Calculated properties

## Cl migration from adsorbed ZrCl₄ to adsorbed Al(CH₃CH(CH₂)CH₃)3 to give Al(CH₃CH(CH₂)CH₃)3Cl* + ZrCl₃* on Al-terminated D023-ZrAl₃(110)
harmonic transition-state theory on rev-vdW-DF2 results
remark: this method missed its lab check on barriers; a reactant or product has no intact minimum
common logarithm of the rate constant of the back reaction in s⁻¹ per site, at 300 °C and unit coverages: 4.4

## SiH₄* → SiH₃* + H* over Si-terminated NbSi₂(101̄2) in the presence of 3.9 N(CH₃)₂ per nm², in-plane cell area 1.53 nm²
harmonic transition-state theory on r2SCAN+rVV10//rev-vdW-DF2 results
remark: the same calculation in rev-vdW-DF2 missed its lab check on clean surfaces' barriers; the layer rearranges into a higher form than its reference, and a lower one may exist
common logarithm of the rate constant of the back reaction in s⁻¹ per site, at 300 °C and unit coverages: 7.5

## the reaction Al(hfac)* → Al* + hfac* on Al/Cu-terminated θ-CuAl2(101), hfac: hexafluoroacetylacetonate
harmonic transition-state theory on RPBE//rev-vdW-DF2 results
remark: the surface itself rearranges; a much lower path may exist
common logarithm of the rate constant of the back reaction in s⁻¹ per site, at 300 °C and unit coverages: 13.1

## the reaction HCOOH* → COOH* + H* on Rh(211) precovered with 9.4 CO per nm², 1.07 nm² cell
harmonic transition-state theory on optB88-vdW//rev-vdW-DF2 results
remark: the same calculation in rev-vdW-DF2 missed its lab check on clean surfaces' barriers; the layer rearranges into a higher form than its reference, and a lower one may exist; the barrier may be too high, as the path starts above the reactants' lowest state
common logarithm of the rate constant of the back reaction in s⁻¹ per site, at 300 °C and unit coverages: 6.9

## SiH₄* dissociation to SiH₃* + H* on the Ru/Si termination of CsCl-type RuSi(110), Cl-precovered at 8.2 nm⁻², in-plane cell area 0.97 nm²
harmonic transition-state theory on r2SCAN+rVV10//rev-vdW-DF2 results
remark: the same calculation in rev-vdW-DF2 missed its lab check on clean surfaces' barriers; the surface itself rearranges; the layer rearranges into a lower form than its reference; the layer has a lower arrangement that the search missed; the layer rearranges into a higher form than its reference, and a lower one may exist; the search may have missed a lower arrangement of the layer
common logarithm of the rate constant of the back reaction in s⁻¹ per site, at 300 °C and unit coverages: 8.6

## reaction SiH4* → SiH3* + H* on Si-terminated MnP-type RhSi(011) (axes b < a < c) precovered with 4.4 PF3 per nm², in-plane cell area 1.58 nm²
harmonic transition-state theory on rev-vdW-DF2 results
remark: this method missed its lab check on clean surfaces' barriers; no saddle was found on the path
common logarithm of the rate constant of the back reaction in s⁻¹ per site, at 300 °C and unit coverages: 10.1

## elementary step MoF₆(ads) + SiI₃(ads) → MoF₅(ads) + SiFI₃(ads) on Si-terminated hexagonal MoSi₂(101̄1)
harmonic transition-state theory on r2SCAN+rVV10//rev-vdW-DF2 results
remark: the same calculation in rev-vdW-DF2 missed its lab check on barriers; the surface itself rearranges; a much lower path may exist; only an estimate, as no saddle converged; further bonds break past the saddle
common logarithm of the rate constant of the back reaction in s⁻¹ per site, at 300 °C and unit coverages: -6.0

## reaction Ru(EtCp)* → Ru(cyclo[C(CHCH3)CHCHCHCH])* + H* on Ru(0001)
harmonic transition-state theory on optB88-vdW//rev-vdW-DF2 results
remark: the same calculation in rev-vdW-DF2 missed its lab check on barriers; an adsorbate's ring lies on the surface, and has nearly left its metal
common logarithm of the rate constant of the back reaction in s⁻¹ per site, at 300 °C and unit coverages: 6.8